DFT results

At the PET-OMAD-S (machine-learned potential) level, neutral interstitial S (S(i)) in Mg2Pb3SnS6 (P3m1, No. 156) (36-atom host supercell, chemical potentials taken from the elemental phases) shows a defect formation enthalpy ΔHf of 1.25 eV.
According to PET-MAD-S 1.6 (machine-learned potential), a neutral Ti vacancy (V(Ti)) in ThTiB4 (Cmmm, No. 65) (24-atom host supercell, chemical potentials taken from the elemental phases) has a defect formation enthalpy ΔHf of 3.35 eV.
According to MS2, neutral interstitial H (H(i)) in rutile-type IrO2 ((001) biaxial strain ε = +0.75%, 24-atom cell, O-rich limit) (remark: doubtful: it includes the strain energy of another functional's geometry) has a defect formation enthalpy ΔHf of 0.23 eV.
According to LDA, a neutral N vacancy (V(N)) (site 1 of 2) in β-Si3N4 (P63/m, No. 176) (Si-rich case, periodic cell with 28 atoms) (remark: doubtful: it includes the strain energy of another functional's geometry) has a defect formation enthalpy ΔHf of 3.56 eV.
According to PBE, a neutral O vacancy (4-fold site) in Sr2HfSnO6 (I4/m) (30-atom cell, from the pure elements) (remark: doubtful: it includes the strain energy of another functional's geometry) has a defect formation enthalpy ΔHf of 4.49 eV.
According to PBE, a neutral As vacancy (site 3 of 5) in Al6PAs5 (Cm) (24-atom cell, from the pure elements) has a defect formation enthalpy ΔHf of 3.74 eV.
At the PET-OMAD-S (machine-learned potential) level, a neutral Ta vacancy (Vac(Ta)) (12-fold site) in Ta3V3B4 (P2/m, No. 10) (30-atom host supercell, chemical potentials taken from the elemental phases) shows a defect formation enthalpy ΔHf of 3.04 eV.
According to PBE, a neutral Ta vacancy (6-fold site) in TaN (P-62m) (36-atom cell, N-rich) has a defect formation enthalpy ΔHf of 1.13 eV.
According to r2SCAN, a neutral N-on-C antisite (next to 3 Hf and 3 Ti) in Hf3TiC2N2 (R3m) (32-atom cell, from the pure elements) has a defect formation enthalpy ΔHf of -1.61 eV.
According to SCAN, a neutral Br vacancy (V(Br)) in vacancy-ordered double perovskite Cs2PtBr6 (36-atom host supercell, chemical potentials taken from the elemental phases) (remark: doubtful: it includes the strain energy of another functional's geometry) has a defect formation enthalpy ΔHf of 1.62 eV.
At the r2SCAN+D4 level, a neutral P vacancy (V(P)) (site 2 of 2) in ordered AlP0.75As0.25 (Amm2, No. 38) (32-atom host supercell, chemical potentials taken from the elemental phases) (remark: doubtful: it includes the strain energy of another functional's geometry) shows a defect formation enthalpy ΔHf of 4.74 eV.
At the PBE level, a neutral C vacancy (site 2 of 5) in PbSi4C5 (R3m) (30-atom cell, from the pure elements) shows a defect formation enthalpy ΔHf of 2.66 eV.
At the LDA level, a neutral Se vacancy (V(Se)) in ThOSe (P4/nmm, No. 129) (24-atom host supercell, chemical potentials taken from the elemental phases) (remark: doubtful: it includes the strain energy of another functional's geometry) shows a defect formation enthalpy ΔHf of 4.16 eV.
At the AIREBO (force field) level, a neutral C vacancy in lonsdaleite (C) (P63/mmc) (72-atom cell, from the pure elements) shows a defect formation enthalpy ΔHf of 6.18 eV. Experiment gives C (graphite, P63/mmc) a vacancy formation energy of 7 eV.
According to PBE, neutral antisite La on the Y sublattice (La(Y)) in LaYO3 (P3m1, No. 156) (30-atom host supercell, chemical potentials taken from the elemental phases) (remark: doubtful: it includes the strain energy of another functional's geometry) has a defect formation enthalpy ΔHf of 0.78 eV.
According to WC, neutral interstitial Ni (Ni(i)) in Zr2PtNiSn2 (R3m, No. 160) (24-atom host supercell, chemical potentials taken from the elemental phases) (remark: doubtful: it includes the strain energy of another functional's geometry) has a defect formation enthalpy ΔHf of 0.64 eV.